formula & symmetry & theory & V–neighbour distance averaged over the 11 closest atoms [Å] & W–neighbour distance averaged over the 11 closest atoms [Å] \\
\hline
V3WCo4Ge4 & Pm & r²SCAN & 2.690 & 2.708 \\